compound	symmetry	functional	mean bond length at the Si site for 9-fold coordination [Å]
Pd3PtSi4Zr4	Pm	DFT (PBE)	2.682